* unsupported (100) nanosheet comprising 8 cationic layers of t-Hf0.5Zr0.5O2 (P42/nmc), indexing cell: 3.6 × 3.6 × 5.2 Å, cation order: alternating Hf/Zr planes, H2O coverage: 5 per 37 Å² cell on each face: r2SCAN on r2SCAN+rVV10 geometries (remark: the same calculation in r2SCAN+rVV10 missed its lab check) E_surf (mean of both faces, relative to the crystal and free H2O at 0 K) -0.8 J/m2